## amorphous In-Ga oxide (In:Ga = 1:1), O atom (bonded to 2 In and 1 Ga; 3.29 Å from the defect) at interstitial H (charge +1; as a hydroxyl; nearest metals In at 2.6 Å, Ga at 2.8 Å, In at 2.8 Å, Ga at 3.0 Å and Ga at 3.0 Å)
LAK on r²SCAN geometries results
remark: such values missed their lab check; a learned potential made the glass
oxygen-17 quadrupolar coupling C_Q: 5.18 MHz

## bare Ru(0001), reaction CoCp2 → Co(C5H5)* + C5H5* (CoCp2 = bis(cyclopentadienyl)cobalt), 1.01 nm² cell
r²SCAN+rVV10 results
remark: not checked against measurements
final-state energy with products adsorbed, relative to reactants at infinite separation: -4.29 eV

## freestanding HfO₂ membrane with (001) faces and 6 cation layers, derived from the polar oIII polymorph (Pca2_1), polar along c, added OH⁻/H⁺ ion pairs at 1 per 26 Å² cell, anion on the positive face and cation on the negative
LDA on r²SCAN+rVV10 geometries results
remark: not checked against measurements; sensitive to the arrangement of H
electron potential energy in vacuum outside the positive polar surface minus that outside the negative one: 0.11 eV

## isolated neutral Ca–Ni atom pair, best candidate found for the electronic ground state
scalar-relativistic r²SCAN results
E_HOMO at R = 0.2 Å: -4.11 eV
E_HOMO at R = 0.25 Å: -5.46 eV
E_HOMO at R = 0.3 Å: -5.17 eV
E_HOMO at R = 0.35 Å: -4.75 eV
E_HOMO at R = 0.4 Å: -4.50 eV
E_HOMO at R = 0.45 Å: -4.31 eV

## monoclinic ZrO₂, rhodium incorporated on the zirconium sublattice (Rh(Zr)), net magnetization 1 μB (q = -4), 0 μB (q = -5), metastable geometry for q = -4
HISS results
remark: one charge is never the lowest (negative U); it has rearranged away from the named sites; a lower electronic state was found; one vibration describes it poorly; such values missed their lab check
Huang–Rhys factor S for relaxation in charge state -4 from the geometry of charge state -5: 58
ħΩ (charge -4, -4/-5 configuration coordinate): 16 meV
Huang–Rhys factor S for relaxation in charge state -5 from the geometry of charge state -4: 86
ħΩ (charge -5, -4/-5 configuration coordinate): 20 meV

## α-quartz SiO2 [P3221], Sn on Si's site next to a vacancy of Si, charge 0
DFT-r2SCAN results
remark: such values missed their lab check
O 1s XPS binding energy shift from the pristine host (initial-state approximation, one atom 1.2 Å away from the defect center): 5.00 eV
initial-state O 1s core-level binding-energy shift relative to the perfect crystal (single atom 1.9 Å from the defect center, lower value of the 2 inequivalent sites at that distance): -0.36 eV
O 1s BE shift vs. defect-free bulk in the initial-state approximation (single atom 1.9 Å from the defect centre, higher-valued of 2 environments at this distance): 2.05 eV
O 1s XPS binding energy shift from the pristine host (initial-state approximation, one atom 2.0 Å away from the defect center): 2.34 eV
O 1s XPS binding energy shift from the pristine host (initial-state approximation, one atom 2.7 Å away from the defect center): -0.29 eV
O 1s XPS binding energy shift from the pristine host (initial-state approximation, one atom 3.0 Å away from the defect center): -0.32 eV

## amorphous WO3 with 4.1 OH per nm² (a model of tungsten's native oxide), reaction [C4H12NSi]H* + MoCl5 → [C4H12NSi]MoCl4* + HCl at a full inhibitor layer of bis(dimethylamino)dimethylsilane (bound by SiMe2(NMe2)2 + 2 H* → SiC4H13N* + C2H7N; 2.0 per nm²), less one molecule per cell,, 1.46 nm² cell, gas at 10 Pa
transition-state theory on HSE06-D3(BJ)//r²SCAN+rVV10 results
remark: not checked against measurements; from a constrained structure, not a true saddle; one patch of a glass that a learned potential made; with estimated vibrations
log10 of the net turnover frequency in s⁻¹ at 250 °C, neglecting competing reactions: -19.7
log10 of the net turnover frequency in s⁻¹ at 400 °C, neglecting competing reactions: -12.7
log10 of the net turnover frequency in s⁻¹ at 550 °C, neglecting competing reactions: -10.1

## the gas-phase dissociation toluene → Ph + CH3
ωB97M-V//ωB97X-D3(BJ) results
remark: not checked against measurements
bond dissociation energy D_0: 4.42 eV

## S substituting for Ir at the metastable form of the coincidence interface of IrAl(110) with O-terminated α-quartz SiO2(0001), areal solute density 1/1.27 nm⁻², commensurate 10:6 surface cells, θ = 0°, ε(SiO₂) = 1.4%, -0.6%
RPBE results
remark: the same calculation in r2SCAN missed its lab check; an idealized interface, with no sites tried inside the SiO2; the partner has distorted; the clean interface may be only metastable; the fracture surfaces are metastable; a lower, rearranged form isn't counted; the conductor would break within itself first; the bare oxygen-rich face may have a lower form
Rice-Wang strengthening energy per solute atom (positive = strengthening, negative = embrittling), solute remaining on the IrAl surface: -1.03 eV

## the gas-phase dissociative electron attachment e⁻ + FeI(CO) → FeI⁻ + CO
B2GP-PLYP-D3(BJ)//ωB97X-D3(BJ) results
remark: not checked against measurements
0 K thermochemical threshold energy: 0.36 eV

## clean Cu(111) surface, intact adsorbed BuNH2, adsorption density 1.14 nm⁻²
r²SCAN on r²SCAN+rVV10 geometries results
Φ (with adsorbate): 3.62 eV

## TiCu3 [Pmmn], axes a < c < b
DFT-r2SCAN results
cell parameter a: 4.271 Å
length of lattice vector b: 5.381 Å
unit cell dimension c: 4.385 Å